DFT results

We ran r²SCAN on an O atom (bonded to 3 Ga; to 4 Ga without the defect; 2.95 Å from the defect) at an O vacancy (charge 0; the missing O was bonded to 3 Ga; nearest metals Ga at 1.5 Å, Ga at 1.8 Å, Ga at 2.4 Å, Ga at 2.9 Å and In at 3.6 Å) in a-In-Ga-O (cation ratio In:Ga = 1:5) (remark: such values missed their lab check; a learned potential made the glass) and found that its C_Q(¹⁷O) is -3.38 MHz and its asymmetry parameter of the nuclear quadrupole interaction is 0.67.
When an O atom (bonded to 1 In and 2 Ga; 2.34 Å from the defect) at interstitial H (charge +1; as a hydroxyl; nearest metals In at 2.5 Å, In at 2.7 Å, Ga at 2.7 Å, In at 2.7 Å and In at 2.9 Å) in amorphous In-Ga oxide (In:Ga = 2:1) is calculated with r²SCAN (remark: such values missed their lab check; a learned potential made the glass), the C_Q(¹⁷O) is 2.93 MHz and the asymmetry parameter of the nuclear quadrupole interaction is 0.66.
When an O atom (bonded to 2 Ga and 1 Zn; 3.58 Å from the defect) at an O vacancy (charge +2; the missing O was bonded to 2 Ga and 1 Zn; nearest metals Ga at 1.6 Å, Ga at 2.0 Å, Zn at 2.0 Å, Zn at 3.0 Å and Zn at 3.4 Å) in a-Ga-Zn-O (cation ratio Ga:Zn = 1:1) is calculated with r²SCAN (remark: such values missed their lab check; a learned potential made the glass; includes a lasting rearrangement of the glass), the C_Q(¹⁷O) is 5.52 MHz and the asymmetry parameter of the nuclear quadrupole interaction is 0.13.
When an O atom (bonded to 3 Ga; 3.36 Å from the defect) at an O vacancy (charge +2; the missing O was bonded to 2 Ga and 1 Zn; nearest metals Zn at 1.9 Å, Ga at 1.9 Å, Ga at 3.0 Å, Zn at 3.3 Å and Ga at 3.5 Å) in a-Ga-Zn-O (cation ratio Ga:Zn = 2:1) is calculated with LAK on r2SCAN geometries (remark: such values missed their lab check; a learned potential made the glass), the C_Q(¹⁷O) is 4.60 MHz.
We ran LAK on r2SCAN geometries on an O atom (bonded to 2 In and 1 Ga; 3.44 Å from the defect) at an O vacancy (charge 0; the missing O was bonded to 1 In, 1 Ga and 1 Zn; nearest metals In at 1.8 Å, Ga at 2.5 Å, Zn at 2.6 Å, Zn at 2.7 Å and In at 3.3 Å) in amorphous In-Ga-Zn oxide (In:Ga:Zn = 3:2:1) (remark: such values missed their lab check; a learned potential made the glass; it may ionize in a larger cell) and found that its C_Q(¹⁷O) is 5.17 MHz.
When an O atom (bonded to 3 Ga; 3.11 Å from the defect) at an O vacancy (charge 0; the missing O was bonded to 3 Ga; nearest metals Ga at 1.5 Å, Ga at 1.6 Å, Ga at 2.6 Å, Ga at 3.5 Å and Zn at 3.5 Å) in a-In–Ga–Zn–O with cation ratio In:Ga:Zn = 1:4:1 is calculated with LAK on r2SCAN geometries (remark: such values missed their lab check; a learned potential made the glass; the sign means little, as η is near 1), the C_Q(¹⁷O) is 3.64 MHz.
We ran r²SCAN on an O atom (bonded to 2 Ga and 1 Zn; 3.14 Å from the defect) at interstitial H (charge +1; as a hydroxyl; nearest metals Ga at 2.5 Å, Ga at 2.6 Å, Ga at 2.6 Å, Ga at 2.7 Å and Ga at 3.3 Å) in a-Ga-Zn-O (cation ratio Ga:Zn = 5:1) (remark: such values missed their lab check; a learned potential made the glass; includes a lasting rearrangement of the glass) and found that its C_Q(¹⁷O) is 3.74 MHz and its asymmetry parameter of the nuclear quadrupole interaction is 0.36.
When an O atom (bonded to 2 In and 1 Zn; 3.92 Å from the defect) at an O vacancy with one H 3.9 Å away (charge -1; as H on metal; the missing O was bonded to 2 In and 1 Zn; the metals nearest to the vacant site are Ga at 1.1 Å, Zn at 1.8 Å, Zn at 2.0 Å, In at 3.3 Å and Zn at 3.4 Å) in amorphous In-Ga-Zn oxide (In:Ga:Zn = 3:1:1) is calculated with LAK on r2SCAN geometries (remark: such values missed their lab check; a learned potential made the glass; it may ionize in a larger cell; metals trap two of the electrons, and in HSE06 such forms are almost never as stable as charge +1), the C_Q(¹⁷O) is 4.36 MHz.
When an O atom (bonded to 2 In and 2 Ga; 3.25 Å from the defect) at an O vacancy (charge 0; the missing O was bonded to 1 In and 2 Ga; nearest metals In at 1.7 Å, Ga at 1.8 Å, Ga at 2.8 Å, Ga at 3.1 Å and In at 3.3 Å) in a-In-Ga-O (cation ratio In:Ga = 1:2) is calculated with LAK on r2SCAN geometries (remark: such values missed their lab check; a learned potential made the glass; includes a lasting rearrangement of the glass), the C_Q(¹⁷O) is -2.75 MHz.
When an O atom (bonded to 1 In, 1 Ga and 1 Zn; 2.62 Å from the defect) at an O vacancy with one H 3.6 Å away (charge -1; as H on metal; the missing O was bonded to 1 In, 2 Ga and 1 Zn; the metals nearest to the vacant site are Ga at 1.3 Å, In at 1.7 Å, Zn at 2.7 Å, Ga at 3.1 Å and Zn at 3.3 Å) in a-In–Ga–Zn–O with cation ratio In:Ga:Zn = 2:1:3 is calculated with HSE06 on r2SCAN geometries (remark: such values missed their lab check; a learned potential made the glass; metals trap two of the electrons, and in HSE06 such forms are almost never as stable as charge +1), the C_Q(¹⁷O) is 4.78 MHz.
When an O atom (bonded to 2 In and 2 Zn at 1.95 to 2.20 Å) in amorphous In-Zn oxide (In:Zn = 1:2) (defect-free, quenched sample 3) is calculated with LAK on r2SCAN geometries (remark: such values missed their lab check; a learned potential made the glass), the C_Q(¹⁷O) is 1.72 MHz.
We ran r²SCAN on an O atom (bonded to 4 In; to 3 In without the defect; 2.83 Å from the defect) at interstitial H (charge -1; as a hydroxyl; nearest metals Zn at 2.5 Å, In at 2.6 Å, In at 2.6 Å, In at 2.7 Å and In at 3.1 Å) in a-In-Zn-O (cation ratio In:Zn = 5:1) (remark: such values missed their lab check; a learned potential made the glass; it may ionize in a larger cell; metals trap two of the electrons, and in HSE06 such forms are almost never as stable as charge +1; includes a lasting rearrangement of the glass) and found that its C_Q(¹⁷O) is 2.06 MHz and its asymmetry parameter of the nuclear quadrupole interaction is 0.48.
When an O atom (bonded to 4 Zn; 3.09 Å from the defect) at an O vacancy holding one H (charge +1; as H on metal; the missing O was bonded to 4 Zn; nearest metals Zn at 1.8 Å, Zn at 1.9 Å, Zn at 2.6 Å, Zn at 2.7 Å and Zn at 3.1 Å) in a-Ga-Zn-O (cation ratio Ga:Zn = 1:5) is calculated with HSE06 on r2SCAN geometries (remark: such values missed their lab check; a learned potential made the glass), the C_Q(¹⁷O) is -2.80 MHz.
We ran LAK on r2SCAN geometries on an O atom (bonded to 4 Zn; 3.28 Å from the defect) at an O vacancy holding one H (charge +1; as H on metal; the missing O was bonded to 1 Ga and 2 Zn; nearest metals Ga at 1.8 Å, Zn at 1.9 Å, Zn at 2.4 Å, Zn at 3.3 Å and Zn at 3.4 Å) in amorphous Ga-Zn oxide (Ga:Zn = 1:2) (remark: such values missed their lab check; a learned potential made the glass) and found that its C_Q(¹⁷O) is 2.35 MHz.
When an O atom (bonded to 4 Zn; 2.78 Å from the defect) at an O vacancy with one H 2.3 Å away (charge -1; as H on metal; the missing O was bonded to 1 In and 4 Zn; the metals nearest to the vacant site are Zn at 1.5 Å, Zn at 1.7 Å, Zn at 2.0 Å, Zn at 2.4 Å and In at 2.4 Å) in a-In-Zn-O (cation ratio In:Zn = 1:5) is calculated with HSE06 on r2SCAN geometries (remark: such values missed their lab check; a learned potential made the glass; it may ionize in a larger cell; metals trap two of the electrons, and in HSE06 such forms are almost never as stable as charge +1), the C_Q(¹⁷O) is 3.90 MHz.
We ran LAK on r2SCAN geometries on an O atom (bonded to 2 In and 1 Ga; 2.44 Å from the defect) at interstitial H (charge +1; as a hydroxyl; nearest metals Ga at 2.4 Å, Ga at 2.5 Å, Ga at 3.2 Å, Ga at 3.2 Å and In at 3.5 Å) in a-In–Ga–Zn–O with cation ratio In:Ga:Zn = 2:3:1 (remark: such values missed their lab check; a learned potential made the glass; includes a lasting rearrangement of the glass) and found that its C_Q(¹⁷O) is 6.18 MHz.